Computed values

compound & space group & case & theory & remark & result \\
\hline
monoclinic HfO2 & P21/c & In on Hf's site next to Sn on Hf's site, charge 0, spin 1/2, about C1 symmetry, nucleus: O with 2 Hf at 2.14 to 2.22 Å and 1 In at 2.22 Å, with the most spin & PBEsol on HSE06 geometries & a lower, rearranged state exists & isotropic ¹⁷O hyperfine coupling a -18.5 MHz; axial ¹⁷O hyperfine coupling b (A∥ = a + 2b) -72.8 MHz; quadrupole coupling eQVzz/h of ¹⁷O -6.97 MHz; net spin on the atom (in its Voronoi cell) 0.500 electrons \\
β-gallium sesquioxide & No. 12 & $\mathrm{Li_{Ga}}$-$\mathrm{H_{i}}$ associate, charge 0, spin 1/2, on the Ga site with 4 O at a mean 1.84 Å, about C1 symmetry, nucleus: O with 2 Ga at 1.89 to 2.00 Å and 1 Li at 1.90 Å, with the most spin & DD-PBE0 on HSE06 geometries & - & isotropic ¹⁷O hyperfine coupling a -61.1 MHz; axial ¹⁷O hyperfine coupling b (A∥ = a + 2b) -127 MHz; quadrupole coupling eQVzz/h of ¹⁷O -12.7 MHz; net spin on the atom (in its Voronoi cell) 0.832 electrons \\
baddeleyite (zirconium(IV) oxide) & - & $\mathrm{F_{O}}$-$\mathrm{Ga_{Zr}}$ associate, charge +1, spin 1/2, on the O site with 3 Zr at a mean 2.09 Å, about C1 symmetry, nucleus: O with 1 Ga at 2.12 Å and 2 Zr at 2.30 to 2.33 Å, with the most spin & DFT-HSE06 & a lower, rearranged state exists & isotropic ¹⁷O hyperfine coupling a -49.1 MHz; axial ¹⁷O hyperfine coupling b (A∥ = a + 2b) -130 MHz; quadrupole coupling eQVzz/h of ¹⁷O -14.6 MHz; field-gradient asymmetry η 0.31; net spin on the atom (in its Voronoi cell) 0.898 electrons; net s spin on the atom (in its PAW sphere) 0.013 electrons \\
sapphire (aluminum(III) oxide) & - & $\mathrm{Cr_{Al}}$, charge +2, spin 1/2, about C1 symmetry, nucleus: O with 3 Al at 1.88 to 2.02 Å and 1 Cr at 1.94 Å, 1.94 Å from the atom with the most spin & DFT-HSE06 & - & isotropic ¹⁷O hyperfine coupling a 1.82 MHz; axial ¹⁷O hyperfine coupling b (A∥ = a + 2b) 3.41 MHz; quadrupole coupling eQVzz/h of ¹⁷O -3.50 MHz; field-gradient asymmetry η 0.88; net spin on the atom (in its Voronoi cell) -0.007 electrons; net p spin on the atom (in its PAW sphere) -0.012 electrons \\
MgO & Fm-3m & Ga on Mg's site next to Ga on Mg's site, charge -1, spin 1/2, about C2h symmetry, nucleus: O with 5 Mg at 2.01 to 2.11 Å, 2.44 Å from the atom with the most spin, mean of 2 alike & DD-PBE0 on HSE06 geometries & this charge is never the stable one & isotropic ¹⁷O hyperfine coupling a -62.6 MHz; axial ¹⁷O hyperfine coupling b (A∥ = a + 2b) -7.44 MHz; quadrupole coupling eQVzz/h of ¹⁷O 0.24 MHz; net spin on the atom (in its Voronoi cell) 0.052 electrons \\
HfZrO4 & Pc & F on O's site next to La on Hf's site, polar orthorhombic phase, Hf and Zr in alternate (001) planes, charge +1, spin 1/2, on the O site with 1 Hf and 2 Zr at a mean 2.11 Å, about C1 symmetry, nucleus: O with 1 O at 2.07 Å, 1 Hf at 2.10 Å, 1 Zr at 2.11 Å and 1 La at 2.32 Å, with the most spin & r2SCAN on HSE06 geometries & a lower, rearranged state exists; in a test radical the isotropic part was over 25% off the all-electron value & isotropic ¹⁷O hyperfine coupling a -83.1 MHz; axial ¹⁷O hyperfine coupling b (A∥ = a + 2b) -80.0 MHz \\